DFT results

Calculations on ScZrV2Si2 in P4mm with DFT (r2SCAN) yield an E_f of -0.73 eV/atom.
With DFT (r2SCAN), we obtain for NaBa2H5 in Cccm an E_f of -0.54 eV/atom.